Simulation summary

* rhombohedral InSbO<sub>3</sub> [R-3]: MACE-MPA-0+D3(BJ) (machine-learned potential) (remark: without LO-TO splitting) highest optical phonon frequency at Γ 671 cm⁻¹
* orthorhombic VTiHf<sub>2</sub>O<sub>8</sub> [Imm2]: TPSS density of electronic states g(E) within roughly 0.4 eV on either side of the Fermi level 0.212 states/eV per atom, degree of spin polarisation around E<sub>F</sub> 92.30 %, maximum local spin moment 0.937 Bohr magnetons
* ZnMoO4 [P2/c], W substituting for Zn, 1 in 4: BEEF-vdW (remark: doubtful: it includes the strain energy of another functional's geometry) ΔE<sub>sub</sub> 0.7 eV
* tetragonal Ni<sub>5</sub>Co<sub>4</sub> [I4/mmm]: LDA density of electronic states g(E) within roughly 0.2 eV on either side of the Fermi level 1.045 states/eV per atom, degree of spin polarisation around E<sub>F</sub> -68.66 %, maximum local spin moment 1.599 Bohr magnetons
* orthorhombic NdTe<sub>3</sub> (neodymium tritelluride) [Cmcm], freestanding sheet, layer count 2: rVV10 magnetization M 0.8 μB/atom
* hexagonal CoFeSi [P-62m]: MS-PBEl density of electronic states g(E) within roughly 0.4 eV on either side of the Fermi level 0.547 states/eV per atom, degree of spin polarisation around E<sub>F</sub> -50.86 %, maximum local spin moment 2.322 Bohr magnetons
* YScAs [P4/nmm], (100) surface, 12.2 Å film: HSE06 density of electronic states g(E) within roughly 0.2 eV on either side of the Fermi level 0.765 states/eV per atom
* 2H-silicon carbide: HSE06 theoretical bandgap 3.2 eV; vs experiment: band gap = 3.3 eV (2H)
* monoclinic BaSeP<sub>2</sub>O<sub>8</sub> [C2/m]: r2SCAN+D3(BJ) (remark: doubtful) hole conductivity effective mass (directional harmonic mean) 2.581 m0
* RuIrCo3, (010) film, about 7 Å thick (on the ordered crystal's own axes), with Rh for the outermost Co: HSE06 (remark: doubtful) E<sub>vac</sub> − E<sub>F</sub> 5.0 eV
* triclinic Nb<sub>2</sub>Mg<sub>3</sub>O<sub>7</sub>F [P1], dopants on nearby sites: HSE06 theoretical largest energy gap near the Fermi level 3.295 eV, theoretical gap between the highest occupied and lowest unoccupied levels 1.821 eV, cell spin magnetic moment 2 Bohr magnetons, maximum local spin moment 0.745 Bohr magnetons
* tetragonal GaAl<sub>3</sub>Au<sub>2</sub>Cu<sub>2</sub>Ta<sub>16</sub> [I422]: PET-MAD-S 1.6 (machine-learned potential) E<sub>form</sub> -0.1 eV per atom
* hexagonal AlNb<sub>4</sub>C<sub>3</sub> [P6<sub>3</sub>/mmc]: HISS density of electronic states g(E) within roughly 0.4 eV on either side of the Fermi level 0.247 states/eV per atom
* hexagonal Co<sub>3</sub>IrNb<sub>2</sub> [P6<sub>3</sub>/mmc], (10-10) slab, film 4.1 angstroms in thickness: HSE06 (remark: doubtful: it includes the strain energy of another functional's geometry) surface energy per unit area 2.7 J/m^2
* monoclinic Cr<sub>2</sub>Ag<sub>2</sub>SiS<sub>6</sub> [C2/m]: HSE06 (remark: not the ground state) magnetization M 0.5 μB/atom
* tetragonal Sr<sub>8</sub>Sb<sub>5</sub>Te [I-4], calcium replacing strontium (site 1 of 2), site fraction 1/16: r2SCAN+SOC density of electronic states g(E) within roughly 0.4 eV on either side of the Fermi level 0.506 states/eV per atom